{"formula": "Nb₁₂Si₁₁B", "sg": "Amm2, no. 38", "case": "(120) face", "xc": "DFT-PBEsol", "specific surface energy [J/m²]": 1.9}
{"formula": "Ba3SiO", "sg": "Pnma", "case": "(120) surface", "xc": "r2SCAN+rVV10", "remark": "perhaps lowered by a distortion", "specific surface energy [J/m²]": 0.7}
{"formula": "ordered SnTe₀.₇₅Se₀.₂₅", "sg": "Pm3̄m, no. 221", "xc": "r2SCAN+rVV10, for its lowest face", "surface formation energy per unit area [J/m²]": 0.31}
{"formula": "YMoB4", "sg": "Pbam", "case": "(211) surface", "xc": "r2SCAN+rVV10", "ionisation energy I at the semilocal level [eV]": 4.25, "E_vac − E_CBM (semilocal DFT) [eV]": 3.94}
{"formula": "Al₁₈AsN₁₇", "sg": "I4̄2d, no. 122", "xc": "DFT (r2SCAN)", "formation enthalpy [eV/atom]": -1.5}
{"formula": "ZnF₂", "sg": "I4̄2d, no. 122", "expt.": "ZnF2 (P42/mnm): band gap 7.0 eV, density 5 g/cm³ (298 K)", "xc": "hybrid DFT (HSE06)", "calculated lowest direct bandgap [eV]": 6.65, "ρ_calc [g/cm³]": 2.25, "E_compound − E_competing phases [meV atom⁻¹]": 103}
{"formula": "Bi₂Sr₅Te₂", "sg": "R3, no. 146", "xc": "r2SCANh", "cell volume per atom [A^3/atom]": 38}
{"formula": "LiAsTeO6", "sg": "P-31c", "xc": "DD-r2SCANH with spin-orbit coupling", "bandgap difference (lowest direct − fundamental, DD-r2SCANH) [eV]": 0.22}
{"formula": "Ti₁₀Li₅B₂₄", "sg": "P2/m, no. 10", "xc": "DFT (r2SCAN)", "cell volume per atom [A^3/atom]": 10}
{"formula": "BeOsSi", "sg": "I4mm, no. 107", "case": "(110) face", "xc": "DFT (r2SCAN)", "work function Φ [eV]": 4.7}
{"formula": "AuCs₄I₃", "sg": "Im3̄m, no. 229", "xc": "r2SCAN+rVV10", "interband spacing to the next-higher band at the electron band edge [eV]": 1.12, "minimum VB1–VB2 splitting over states near the VBM [eV]": 0.67, "lowest hole effective mass in any crystal direction [m0]": 1.79, "effective hole mass mh* along the direction of largest mass [m0]": 1.79, "energy separation between the VBM and the opposite-spin valence band edge [eV]": 0.00, "separation ΔE between the top valence band and the next lower band at the hole band edge [eV]": 0.83}
{"formula": "PtY₆Cl₁₀", "sg": "P1̄, no. 2", "xc": "hybrid DFT (HSE06)", "calculated lowest direct bandgap [eV]": 1.25, "bandgap calculated with spin–orbit coupling (SOC) [eV]": 1.06}